Simulation summary

formula  symmetry  case  method  cell volume per atom [Å³/atom]
Pr6GeN4  No. 63  -  r2SCAN  21
ScTe5  Cmcm  -  r²SCAN+rVV10  34
CdHf23N12  Pmm2  no spin  r2SCAN  15
HgCd2Te3  No. 9  -  r2SCAN  35
Dy2O2(CO3)  No. 63  -  r2SCAN  12
Zr3AsTe3  No. 156  -  r²SCAN+rVV10  26
DySbTe3  No. 160  -  HSE06+D3  31
KV3O7  No. 12  -  r²SCAN+U  13